Calculations on amorphous Fe39Co31B20Ta10 with r²SCAN (remark: a learned potential made the glass) yield a density of 9.22 g/cm^3.